Calculated properties

Within r2SCAN with semicore states, an O atom (bonded to 1 In and 2 Zn at 1.92 to 2.04 Å) in a-InGaZnO₄ at a low density of 5.24 g/cm³ (defect-free, quenched sample 4) (remark: such values missed their lab check; a learned potential made the glass; the sign means little, as η is near 1) is found to have a ¹⁷O quadrupole coupling C_Q (eQV_zz/h) of 3.52 MHz.